Calculated properties

When rock-salt GaN [Fm3̄m, cubic] is calculated with RPA@r2SCAN, the total energy per atom referenced to the wurtzite (B4) structure is 472.1 meV atom⁻¹.